First-principles data

r2SCAN+D4 predicts that SiS$_2$ (P$\bar{3}$1c) has a magnetic moment per atom of 0.00 μ_B/atom.

r2SCAN+rVV10 predicts that Sr2Ca7(O2)(OH)16 (C2/m) has a self-trapped hole (STH) binding energy of 1.35 eV and a hole polaron level depth (ε$_{pol}$ − E$_{VBM}$) of 2.82 eV.

r2SCAN+rVV10 predicts that Mg3ZnIn8S16 (P2/m) has a K$_0$ of 78 GPa.

DFT-r2SCAN predicts that Mo$_5$Si$_3$C (P6$_3$/mcm) has a K$_0$ of 252 GPa.